Simulation summary

compound & space group & case & method & remark & result \\
\hline
Sc6Se2S3 & C2/m & (010) surface, 11.0 Å film & PBEsol & - & surface formation energy 1.15 J/m^2 \\
Nb2BGe & P63/mmc & neutral Ge-on-B antisite, 32-atom cell & r2SCAN & - & average nearest-neighbor outward relaxation at the defect site 0.153 angstrom; max. displacement of host atoms 0.154 angstrom \\
(100)-oriented SrMgSi surface & Pnma & thickness t = 7.7 Å & r2SCAN & - & nearest-neighbor distance averaged over all atoms 2.850 angstrom; film thickness measured between the outermost atomic centers 8.497 angstrom; minimum interatomic distance 2.552 angstrom \\
Ti$_2$SbTe$_2$ & R$\bar{3}$m & ultrathin sheet, 3 monolayers & HSEsol & - & calculated bandgap 0.00 eV \\
(110)-oriented NiCuAl$_2$ surface & Fm$\bar{3}$m & thickness t = 10.3 Å & OFR2 & - & E$_{vac}$ − E$_F$ 4.67 eV \\
(100)-oriented MgCu$_2$GeSe$_4$ surface & I$\bar{4}$2m & thickness t = 14.3 Å & HSE06 & - & electron affinity χ 5.09 eV \\
Bi5SbS4Te5 & P3m1 & P substituting for S (site 2 of 4), 8.33% P & r2SCAN+D3(BJ) & - & unit-cell parameter a 4.200 angstrom; lattice parameter c 29.46 angstrom; average bond length at the dopant site (3 nearest neighbors) 2.743 angstrom; change in cell volume per atom -1.289 % \\
Y$_2$FeIr$_4$P$_3$ & C222 & point defect $\mathrm{Au_{Ir}}$ (site 2 of 3), 1 out of 12 & PBEsol & - & D(E) averaged from about 0.4 eV below to about 0.4 eV above E$_F$ 0.443 states/eV per atom; spin polarisation in the vicinity of the Fermi level 6.02 %; cell spin magnetic moment 7.183 μB; largest atomic spin magnetic moment 2.298 μB \\
MgCd3Ta4Cu16 & P-43m & - & r2SCAN & - & D(E) averaged from about 0.4 eV below to about 0.4 eV above E$_F$ 0.638 states/eV per atom; mixing energy relative to MgTaCu$_4$ and CdTaCu$_4$ in the F$\bar{4}$3m structure -2.804 meV per atom \\
MnPtS$_4$ & P2/m & - & r2SCAN & doubtful: it includes the strain energy of another functional's geometry & formation energy per atom -0.60 eV atom⁻¹ \\
Hf$_4$Ti$_4$C$_5$ & R3m & - & AM05 & doubtful: the average over energy may be far from the value at the Fermi level itself, and can even change the other way & D(E) averaged from about 0.4 eV below to about 0.4 eV above E$_F$ 0.480 states/eV per atom \\
KNa$_2$Au$_3$P$_2$ & R$\bar{3}$m & - & AM05 & - & electron band mass 0.23 mₑ \\